First-principles data

Compound  Space group  System  Method  Work function Φ [eV]
FeBe5  F-43m  (100) surface, ending in 2 Be over Fe  r²SCAN  4.84